DFT results

SrSeO3 (space group P21/m) / r2SCAN+rVV10 / density 4.76 g/cm³ / energy above competing phases -134 meV/atom / cohesive energy 4.75 eV/atom
orthorhombic Li2SiS3 (space group Cmc21, No. 36) / r2SCAN / density 1.95 g/cm³ / energy above competing phases -10 meV/atom / cohesive energy 3.99 eV/atom; vs experiment: density 1.97 g/cm³ (equilibrium orthorhombic, calculated from lattice parameters)